First-principles data

P-6m2 WC (10-10)/I4/mcm SrS2 (112) | r2SCAN+rVV10 with HSE06 band edges (remark: this method failed a lab check: a barrier's change between two metals on one substrate) | electron barrier 1.10 eV | hole barrier 1.27 eV
Fd-3m C (111)/P42/mnm MnO2 (101) interface | r2SCAN+rVV10 with HSE06 band edges | valence offset (film less substrate) 0.714 eV | conduction offset (film less substrate) 4.24 eV
F-43m TbNiSb(110) on Cmcm CaSO4(100) | r2SCAN+rVV10 with HSE06 band edges (remark: 4f levels left out) | valence offset (film less substrate) 5.05 eV | conduction offset (film less substrate) -2.72 eV
Mn1 Ni7 (Fm-3m) | r2SCAN meta-GGA | density 8.92 g/cm³ | energy above competing phases 17 meV/atom | cohesive energy 4.56 eV/atom | states at Fermi level 0.92 per eV per atom
F-43m GaP (110)/C2/m SrBi2O4 (100) interface | r2SCAN+rVV10 with HSE06 band edges | valence offset (film less substrate) 1.11 eV | conduction offset (film less substrate) -0.208 eV
Fm-3m BaO(100) on Cm InGa3N4(010) [wurtzite (11-20)] | r2SCAN+rVV10 with HSE06 band edges | valence offset (film less substrate) -1.71 eV | conduction offset (film less substrate) -0.672 eV
Au on InP(110) | r2SCAN with HSE06 band edges (remark: this method failed a lab check: a barrier's change between two contacts on one III–V crystal; this method failed a lab check: a barrier's change between two nitrides or other such compounds on Si or Ge) | electron barrier 0.528 eV | hole barrier 0.808 eV [lab value: Au on InP: Schottky barrier for electrons = 0.52 eV (300 K, n-type; average where reported values spread), Schottky barrier for holes = 0.79 eV ((001) face, p-type, laterally homogeneous contact, from barrier versus ideality factor)]
C2/m MnPS3 (001)/P63/mmc MoTe2 (0001) | r2SCAN+rVV10 | work of separation 0.291 J/m² | shortest distance across 3.87 Å | interface dipole -0.111 eV